DFT results

freestanding (111)-oriented ZrO2 thin film 6 cation layers thick, cut from the ferroelectric orthorhombic Pca2_1 phase, Si-doped in the outermost cation plane of the negative polar face, 1 Zr replaced per 1×2 cell of 92 Å², 2 H⁺ per cell added to that face and 2 OH⁻ to the positive face, polar axis c; one-shot HSE06 on r²SCAN+rVV10 orbitals and geometries (remark: not checked against measurements); Si incorporation energy with uptake of α-cristobalite SiO2 and release of monoclinic ZrO2: 0.867 eV per Si
freestanding (111)-oriented monoclinic Hf0.5Zr0.5O2 (P21/c) thin film with a thickness of 6 cation layers, Hf and Zr in alternate planes, bare, doped with 1 Si for Hf per 49 Å² cell, dopants in the middle layers; r²SCAN+rVV10 (remark: not checked against measurements); Si incorporation energy with uptake of α-cristobalite SiO2 and release of monoclinic HfO2: 2.155 eV per Si; size of the change in the vacuum-level discontinuity caused by doping: 0.43 eV